Calculated properties

At the r²SCAN level, O at the (21-31) twin boundary in hcp Ru (area per solute atom of 0.93 nm²) (remark: not checked against measurements; the host has moments that may be an artifact) shows a solute energy at the most stable free-surface site on either side of the fracture, relative to interstitial solution in bulk Ru (negative = segregates) of -4.42 eV.
According to r²SCAN, N at the coincidence interface of Ru(0001) with N-terminated TiN(111) (1.01 nm² of interface per solute atom, surface cell ratio 16:13, relative rotation 13.9°, residual TiN strain 0.3% / 0.3%) (remark: not checked against measurements; an idealized interface, with no sites tried inside the TiN) has an energy to move a solute from an interstitial site in bulk Ru to the Ru fracture surface (negative if bound) of -3.08 eV.